First-principles data

[DFT (r2SCAN)] U2NiC3(001) surface (space group Pnma, orthorhombic): γ_surf = 1.9 J/m2
[DFT (r2SCAN)] hcp magnesium metal (space group P63/mmc, hexagonal), spin-paired calculation: formation energy from the elements = 0.0 eV per atom